CH3CH2C(O)CCCHCHCH(ads) → CH3CH2C(O)CCCHCHC(ads) + H(ads) on the Mo(321) surface
functional: rev-vdW-DF2
remark: not checked against measurements
reaction energy with each species adsorbed separately: -0.54 eV

adsorbed BF + adsorbed H → adsorbed HF + adsorbed B over Ru(0001)
functional: r2SCAN+rVV10//rev-vdW-DF2
remark: not checked against measurements
reaction energy with each species adsorbed separately: 2.14 eV